{"formula": "Si3N4", "sg": "P6_3/m, No. 176", "case": "beta-Si3N4 structure type, [2-1-10] compression test, cell otherwise relaxed", "xc": "DFT-r2SCAN", "remark": "the structure may change to another form before the highest stress", "length of the most stretched Si–N bond at 14.5% compressive strain [Å]": 1.762, "length of the most stretched Si–N bond at 14.8% compressive strain [Å]": 1.761, "length of the most stretched Si–N bond at 15% compressive strain [Å]": 1.762, "length of the most stretched Si–N bond at 15.2% compressive strain [Å]": 1.762, "length of the most stretched Si–N bond at 15.5% compressive strain [Å]": 1.763, "length of the most stretched Si–N bond at 15.8% compressive strain [Å]": 1.763}